Simulation summary

## Ga₃Ni₂La₃ (C2/m, No. 12)
r²SCAN results
spectral width of the hyperbolic regime: 0.00 eV
avg. Im ε_inter for λ from 800 to 2500 nm: 42

## AuNiCs₂Br₆ (I4/mmm, No. 139)
r2SCAN+U+rVV10 results
net magnetic moment μ: 0.00 μB/atom

## NiCu₂Rb₃Cl₉ (P3̄m1, No. 164)
r2SCAN+U results
net magnetic moment μ: 0.00 μB/atom

## HfTi4Bi (C2/m)
r²SCAN results
Hf 5d PDOS at EF (states/eV/Hf atom): 0.84
Ti 3d PDOS at EF (states/eV/Ti atom): 0.64
Bi 6s PDOS at EF (states/eV/Bi atom): 0.007
Bi 6p PDOS at EF (states/eV/Bi atom): 0.083

## ThCoF₆ (R3̄, No. 148)
r2SCAN+U shifted to the HSE06 gap results
n(0): 1.50
ion-clamped dielectric constant: 2.24
index of refraction at 589 nm: 1.51
zero-frequency electronic birefringence Δn(0): 0.003
birefringence at 589 nm: 0.003
Abbe number: 76

## CoLa₄O₈ (C2/c, No. 15)
r2SCAN+U results
B/G: 1.77
longitudinal wave speed cL: 5.43 km s⁻¹
sound velocity vT (shear mode): 3.08 km s⁻¹
mean acoustic wave velocity: 3.43 km s⁻¹
Debye temp.: 424 K
κ_min: 1.1 W/(m·K)

## NpTl₄Te₄ (C2/m, No. 12)
r2SCAN+rVV10 results
ΔEf: -0.61 eV atom⁻¹

## Cu₆IO₈Br (Fm3̄m, No. 225)
r²SCAN results
minimum Cu–O interatomic distance: 1.93 Å
minimum I–O interatomic distance: 2.26 Å
minimum Cu–Br interatomic distance: 3.27 Å